SrZnGe in P63/mmc / r2SCAN / N(EF) 0.23 per eV per atom
Ba3Al3As5 in R-3c / r2SCAN+rVV10 / Pugh's ductility index (B/G) 1.97 / compressional wave velocity 3.87 km s⁻¹ / transverse speed of sound 2.13 km s⁻¹ / mean sound velocity vm 2.37 km s⁻¹ / T_Debye 230 K / κph,min 0.48 W/(m K)